We ran ωB97M-V//ωB97X-D3(BJ) on the gas-phase dissociation MoCp(OMe)2⁺ → Mo(OMe)2 + Cp⁺ (remark: not checked against measurements; a ground state's spin is unsure) and found that its E_diss at 0 K is 6.20 eV.

We ran rev-vdW-DF2 on the reaction cyclo[C(CH3)(O)CHCHCHCH]* → CH3C(O)CHCHCHCH* on Rh(111) and found that its C···C distance in the TS, breaking bond is 2.12 Å, its TS imaginary mode frequency with a frozen slab (absolute value) is 434 cm^-1, its Bader charge on the adsorbate in the transition state (net) is -0.47 e and its ZPE correction to the forward barrier is -0.07 eV.

When TiO2 in the rutile structure with Ta on 1 of the Ti sites and N on 1 of the O sites in 16 formula units (lowest-energy configuration found, relaxed at zero stress, space group Cm, ideal rutile axes a ≤ b, single domain, clamped, 0 K) is calculated with PBEsol (remark: the same calculation in r2SCAN+rVV10 missed its lab check; a very soft mode makes the permittivity uncertain along one axis; functionals disagree over twofold along one direction; functionals disagree on how polar it is; the cell is polar, so this may be a frozen ferroelectric's response; undoped rutile TiO2 comes out much too soft), the ⟨ε_s⟩ is 448, the static ε_r (E ∥ a) is 258, the ε_b(0) is 258 and the static k value in the c direction is 830.

When the gas-phase dissociative ionization e⁻ + GeH2(iPr) → GeH(iPr)⁺ + H + 2 e⁻ is calculated with r2SCAN-D4//ωB97X-D3(BJ) (remark: not checked against measurements), the E_th (thermochemical, 0 K) is 10.33 eV.

We ran HSE06 on O interstitial near the amorphous SiO2/amorphous InGaZnO4 interface (site 6.2 Å into a-InGaZnO4 as measured from interface 2, bonding partners 1 In + 1 O + 1 Zn and 2 Ga + 1 In + 1 Zn in charge states +2 and -2, respectively) (remark: one site in one model; a metastable level; the defect moves or rebonds away from this site; this method missed its lab check) and found that its defect level (+1/0) above E_V of a-InGaZnO4 is 1.12 eV, its E_C − E_t (+1/0, a-InGaZnO4) is 1.50 eV, its defect level (+1/0) above E_V of a-SiO2 is 2.30 eV and its E_C − E_t (+1/0, a-SiO2) is 5.17 eV.

We ran PBEsol + Boltzmann transport with a constant mean free path on Ti2Ni2In (space group P42/mnm) (r2SCAN structure) (remark: the same calculation in r2SCAN missed its lab check; so anisotropic that a polycrystal's value can lie far from the mean) and found that its 295 K ordinary Hall coeff. (low field, B along a, − for electrons, + for holes) is 4.17 ×10⁻¹⁰ m³/C, its 295 K low-field ordinary Hall coefficient (B along c, electrons negative, holes positive) is 7.07 ×10⁻¹⁰ m³/C and its orientationally averaged weak-field ordinary Hall coefficient at 295 K is 5.14 ×10⁻¹⁰ m³/C.

When the fragmentation of gas-phase SiH3(SH)⁺ to SH⁺ and neutral SiH3 is calculated with ωB97M-V//ωB97X-D3(BJ) (remark: not checked against measurements), the E_diss at 0 K is 4.49 eV.

When a Zn atom (bonded to 4 O; 2.65 Å from the defect) at an O vacancy (charge +2; the missing O was bonded to 4 Zn; nearest metals Zn at 2.4 Å, Zn at 2.5 Å, Zn at 2.5 Å, Zn at 2.6 Å and Zn at 2.8 Å) in amorphous In-Zn oxide (In:Zn = 1:3) is calculated with r2SCAN (remark: not checked against measurements; a learned potential made the glass; without the cell's charged background, about 0.2 eV higher per unit of positive charge; with the core hole its sign may differ), the initial-state Zn 1s core-level binding energy shift relative to the Zn average in the defect-free film is -0.15 eV and the defect-induced initial-state shift in the Zn 1s binding energy of the same atom is 0.02 eV.

When gaseous [Ag(NEtMe)]2 is calculated with PBE0-D3(BJ), the dipole moment of the molecule, μ is 0.00 D, the HOMO level is -5.35 eV, the calculated frontier orbital energy gap is 3.74 eV, the zero-point vibrational energy is 574.5 kJ mol⁻¹, the standard absolute molar entropy, 298 K is 513 J/(mol K) and the strongest IR band position (harmonic) is 2944 cm^-1.

When a manganese atom occupying a hafnium lattice site in monoclinic HfO2 (space group P21/c) (charge 0, spin 3/2, about C1 symmetry, nucleus: O with 1 Mn at 1.93 Å and 2 Hf at 2.14 to 2.19 Å, 1.93 Å from the atom with the most spin) is calculated with PBEsol on HSE06 geometries, the isotropic hyperfine parameter a for ¹⁷O is 0.82 MHz, the ¹⁷O dipolar hyperfine coupling T (A∥ = a_iso + 2T) is 3.72 MHz, the ¹⁷O quadrupolar coupling constant C_Q is -4.89 MHz and the atomic spin population (Voronoi partitioning) is 0.041 electrons.

When the appearance of I⁺ from gaseous CBrI2 under electron impact (co-products: CBrI + 2 e⁻) is calculated with B2GP-PLYP-D3(BJ)//ωB97X-D3(BJ) (remark: not checked against measurements), the E_th (thermochemical, 0 K) is 12.18 eV.

When a niobium atom occupying a silicon lattice site in alpha-quartz SiO2 (space group P3221) (charge -1, spin 1, about C2 symmetry, nucleus: O with 2 Si at 1.61 to 1.63 Å, 3.4 Å from the atom with the most spin, mean of 2 alike) is calculated with HSE06, the isotropic hyperfine parameter a for ¹⁷O is -0.55 MHz, the ¹⁷O dipolar hyperfine coupling T (A∥ = a_iso + 2T) is -0.37 MHz, the ¹⁷O quadrupolar coupling constant C_Q is -5.46 MHz, the η is 0.19, the atomic spin population (Voronoi partitioning) is 0.009 electrons and the N_p↑ − N_p↓ in the atom's PAW sphere is 0.001 electrons.

When dissociative electron attachment to gas-phase AlBr3(THF) yielding Br⁻ and AlBr2(THF) (thf: tetrahydrofuran) is calculated with ωB97M-V//ωB97X-D3(BJ) (remark: not checked against measurements), the E_th (thermochemical, 0 K) is 1.39 eV.

When an H atom (neighbours In at 1.83 Å (which has 4 O), In at 2.09 Å (5 O); nearest O at 2.90 and 2.97 Å) at an O vacancy holding one H (charge +1; as H on metal; the missing O was bonded to 2 In and 1 Ga; nearest metals In at 2.1 Å, In at 2.1 Å, Ga at 2.8 Å, Zn at 3.7 Å and Ga at 3.9 Å) in amorphous In-Ga-Zn oxide (In:Ga:Zn = 2:1:1) is calculated with LAK on r2SCAN geometries (remark: such values missed their lab check, which had only other elements; a learned potential made the glass; includes a lasting rearrangement of the glass), the C_Q (e²qQ/h) of ²H is 0.056 MHz and the quadrupole asymmetry parameter η is 0.21.

When the transition state of the gas-phase oxidative addition Rh(acac)(cod) + HI → RhH(acac)(cod)I (singlet path; acac: acetylacetonate, cod: 1,5-cyclooctadiene) is calculated with ωB97X-D3(BJ), the breaking I–H bond length is 1.91 Å, the MBO(I–H) for the breaking bond is 0.45, the Rh···I separation in the nascent bond is 2.83 Å, the Mayer bond order of the developing rhodium–iodine bond is 0.60, the Rh···H separation in the nascent bond is 1.62 Å and the Mayer bond order of the developing rhodium–hydrogen bond is 0.50.

We ran DD-r2SCAN on Pt on Si's site in diamond cubic Si (space group Fd-3m) (net spin 1 μB at charge +1 and 0 μB at charge 0) (remark: the spin is unsure; such values missed their lab check) and found that its energy released on relaxing charge state +1 from the equilibrium geometry of charge state 0 to its own is 0.14 eV, its Huang-Rhys parameter for charge state +1, from the relaxed geometry of charge state 0 is 11, its effective phonon energy ħΩ in charge state +1, along the +1/0 configuration coordinate is 13 meV, its energy released on relaxing charge state 0 from the equilibrium geometry of charge state +1 to its own is 0.17 eV, its Huang-Rhys parameter for charge state 0, from the relaxed geometry of charge state +1 is 8.8 and its effective phonon energy ħΩ in charge state 0, along the +1/0 configuration coordinate is 19 meV.